Computed values

compound, system, functional, remark, minimum S–F bond length [Å], longest S–F bond length [Å], vertical distance above the highest heavy atom of the adsorbate-free surface [Å]
"NH2- and H-passivated Si(100)-2×1 (one of each per dimer, NH2 lining one side of the row and H the other)", "S atom (in F4S, which has no bond to the surface; bonded to 4 F) of reacted SF6 (split into F4S (with no bond to the surface) and 2 × F (on Si)), surface coverage 0.85 nm⁻²", r²SCAN+rVV10, other products may be lower, 1.57, 1.70, 1.9